First-principles data

Crystal; Space group; Case; Functional; Remark; Result
rock-salt InSe; Fm-3m; Nb substituting for In, 1 in 16; DFT (PBEsol); doubtful; energy of substitution -0.07 eV
Ba2Ag; No. 164; (10-10) slab, t_film = 8.2 Å; DFT (r2SCAN); -; "mean NN distance 3.284 Å; film thickness t from the outermost nuclear positions 6.519 Å; shortest interatomic contact 3.279 Å"